Computed values

## C2H5* → CH3* + CH2* on Rh(100)
RPBE//rev-vdW-DF2 results
remark: not checked against measurements
energy change of the surface reaction, each species adsorbed on its own: 0.20 eV

## *SiI3 → *SiI2 + *I on the Si/Ti-terminated Ti5Si3(0001) facet
RPBE//rev-vdW-DF2 results
remark: not checked against measurements; the program warned about an electronic state
energy change of the surface reaction, each species adsorbed on its own: -1.36 eV